r2SCAN+rVV10 run on BiAsO3 (P21/c, monoclinic) finished: energy of formation = -1.4 eV/atom
r2SCAN+D4 run on LiB24N24 (P-31m, trigonal) finished: energy of formation = -1.3 eV/atom
HSE06 run on ordered CuGa0.5Al0.5O2 (P-3m1, trigonal) finished: energy of formation = -1.8 eV/atom
r2SCAN+U run on MoB2O6 (C2, monoclinic) finished: energy of formation = -2.2 eV/atom